Simulation summary

Task: estimate the r²SCAN shifted to the HSE06 gap result for Na3AlP3O9N (P213).
Answer: refractive index in the long-wavelength limit 1.58, high-frequency dielectric constant 2.50, n at 589 nm 1.59, Abbe coefficient 79, direct absorption edge (α = 1 μm⁻¹) 7.92 eV and calculated absorption edge offset above Eg 1.00 eV

Task: estimate the r²SCAN result for Sc2HfIr (Cmcm).
Answer: reflectivity at 450 nm 46 %, reflectivity at 550 nm 51 %, reflectivity at 633 nm 53 % and reflectivity at 650 nm 53 %

Task: estimate the r²SCAN result for HfZr14Ti (Amm2).
Answer: volume 23.0 Å³ per atom

Q: What does r²SCAN shifted to the HSE06 gap give for Ag6W3O8(TeO3)4 (C2/c, No. 15)?
A: The n(589 nm) for E ⊥ bc is 2.20, the index of refraction for b-polarized light (589 nm) is 2.24 and the refractive index along the c axis at 589 nm is 2.27.

Task: estimate the r²SCAN result for YPdGe2 (Immm, No. 71).
Answer: occupation n_4d per Y atom 2.1, centre of gravity of the occupied Y 4d states with respect to the Fermi energy -2.79 eV, occupation n_4d per Pd atom 9.2, centre of gravity of the occupied Pd 4d states with respect to the Fermi energy -4.18 eV, occupation n_4s per Ge atom 1.4 and centre of gravity of the occupied Ge 4s states with respect to the Fermi energy -8.99 eV

Q: What does r²SCAN give for Ba4LaTa3O12 (Im-3m, No. 229)?
A: The N(EF) with SOC is 0.27 per eV per atom.

Q: What does r²SCAN give for Zr5CoZn4 (P4/mmm, No. 123)?
A: The enthalpy of formation is -0.31 eV atom⁻¹.

Task: estimate the r²SCAN result for NiIrCuSn (F-43m, No. 216).
Answer: avg. Bader charge (Ni) -0.01 e, avg. Bader charge (Ir) -1.02 e, avg. Bader charge (Cu) 0.21 e and avg. Bader charge (Sn) 0.82 e

Q: What does r²SCAN give for Ti4C2Se (Cmcm, No. 63)?
A: The partial DOS of Ti 3d states at EF per eV and Ti atom is 0.92, the partial DOS of C 2p states at EF per eV and C atom is 0.075 and the partial DOS of Se 4p states at EF per eV and Se atom is 0.096.

Task: estimate the r²SCAN+rVV10 result for Y6Sn2BiTe3 (C2/m).
Answer: volume 29.9 Å³ per atom

Task: estimate the r²SCAN result for CaGdCuSeS2 (Cmcm, No. 63).
Answer: volume 22.3 Å³ per atom

Q: What does r²SCAN give for Ba2ScPt7As3 (I-4m2)?
A: The interband imaginary permittivity ε″ at 0.5 eV is 57, the interband imaginary permittivity ε″ at 0.75 eV is 35, the interband imaginary permittivity ε″ at 1 eV is 32, the interband imaginary permittivity ε″ at 1.25 eV is 32, the interband imaginary permittivity ε″ at 1.5 eV is 26 and the interband imaginary permittivity ε″ at 2 eV is 16.

Task: estimate the r²SCAN result for Co5ZnAl2B2 (P4/mbm).
Answer: fractional change in magnetic moment per fractional change in volume 5.21 and bulk modulus 212 GPa

Q: What does r²SCAN give for Y7C2Sb3 (Cmmm)?
A: The volume is 24.1 Å³ per atom.

Q: What does r²SCAN give for BaCaRh2In4 (Amm2, No. 38)?
A: The enthalpy of formation is -0.58 eV atom⁻¹.

Task: estimate the r²SCAN result for SrMnZrN3 (P21/m).
Answer: K0 77 GPa

Task: estimate the r²SCAN result for BaSi4O9 (P321, No. 150).
Answer: occupation n_5p per Ba atom 5.9, centre of gravity of the occupied Ba 5p states with respect to the top of the valence band -10.46 eV, occupation n_3p per Si atom 0.9, centre of gravity of the occupied Si 3p states with respect to the top of the valence band -5.04 eV, occupation n_2p per O atom 5.2 and centre of gravity of the occupied O 2p states with respect to the top of the valence band -3.03 eV

Task: estimate the r²SCAN result for Sc6Ga2N (Fm-3m, No. 225).
Answer: G-modulus 47.5 GPa, tensile modulus 120 GPa, ν 0.27, density ρ 4.16 g/cm3, bulk modulus 85.6 GPa and Ranganathan–Ostoja-Starzewski anisotropy index 0.68

Task: estimate the r²SCAN result for PrPO4 (P21/c).
Answer: avg. Bader charge (Pr) 2.37 e, avg. Bader charge (P) 3.88 e and avg. Bader charge (O) -1.56 e

Task: estimate the r²SCAN + spin-orbit coupling result for AgGaO(SeO4) (C2/c).
Answer: hole-band spin splitting 0.00 meV, coefficient α of the SOC-induced valence-band spin splitting 0.00 eV Å, energy separation of the spin-split conduction bands 0.00 meV and SOC-induced spin-splitting parameter α (conduction band) 0.00 eV Å

Task: estimate the r²SCAN result for Ba6MgAg5 (Cmmm, No. 65).
Answer: partial DOS of Ba 5d states at EF per eV and Ba atom 1.36 and partial DOS of Ag 4d states at EF per eV and Ag atom 0.041

Task: estimate the r²SCAN result for YNbO2(SeO3)2 (Cmce, No. 64).
Answer: density ρ 4.77 g/cm3

Task: estimate the r²SCAN result for Y2Mg3Au2 (C2/m, No. 12).
Answer: real part of the dielectric function at 633 nm -9.6 and ε″(633 nm) 15

Task: estimate the r²SCAN+rVV10 result for PtIBr3 (Cc).
Answer: shortest Pt–Br bond length 2.45 Å and shortest Pt–I bond length 2.63 Å

Q: What does r²SCAN give for Sc3CuGa3 (C2/m, No. 12)?
A: The unscreened free-electron (Drude) plasma energy is 2.59 eV, the minimum unscreened plasma energy over polarizations is 2.02 eV, the first (lowest) plasmon energy is 14.17 eV, the −Re(ε)/Im(ε) at a wavelength of 633 nm is 0.12, the fraction of incident sunlight absorbed by an opaque specimen is 45 % and the visible light transmittance of a 10 nm film is 34 %.

Q: What does r²SCAN give for Co3Sn2Se2 (R-3m, No. 166)?
A: The unscreened free-electron (Drude) plasma energy is 1.70 eV, the minimum unscreened plasma energy over polarizations is 1.54 eV, the first (lowest) plasmon energy is 18.64 eV, the fraction of incident sunlight absorbed by an opaque specimen is 53 %, the visible light transmittance of a 10 nm film is 27 % and the hyperbolic bandwidth is 0.00 eV.

Q: What does r²SCAN+rVV10 give for Ba3Nb2S7 (I4/mmm, No. 139)?
A: The real part of the dielectric function at 633 nm is 7.1 and the ε″(633 nm) is 2.7.

Q: What does r²SCAN+U+rVV10 give for CuH10As4O16 (P-1, No. 2)?
A: The magnetic moment is 0.00 μB per atom.

Task: estimate the r²SCAN result for Cs2CaRuH6 (P-3m1, No. 164).
Answer: shortest Ru–H bond length 1.75 Å, shortest Ca–H bond length 2.29 Å and shortest Cs–H bond length 3.01 Å

Task: estimate the r²SCAN result for NaZnSiO3(OH) (P2_12_12_1, No. 19).
Answer: avg. Bader charge (Na) 0.90 e, avg. Bader charge (Zn) 1.36 e, avg. Bader charge (H) 0.64 e, avg. Bader charge (Si) 3.31 e and avg. Bader charge (O) -1.55 e

Q: What does r²SCAN+rVV10 shifted to the HSE06 gap give for C22H20B2F8N4 (P-1)?
A: The direct absorption edge (α = 1 μm⁻¹) is 3.57 eV, the calculated absorption edge offset above Eg is 0.07 eV, the direct absorption edge (α = 10 μm⁻¹) is 3.59 eV, the α_direct at λ = 589 nm is 0.00 per μm and the limiting efficiency of a 0.5-micrometre-thick solar cell based on the direct absorption spectrum is 1.0 %.

Q: What does r²SCAN give for Sr4GeN4 (P2_1/c, No. 14)?
A: The hole effective mass along the b axis is 3.7 m_e, the hole mass 20° off [101] is 6.7 m_e and the hole mass 9° off [10−1] is 12 m_e.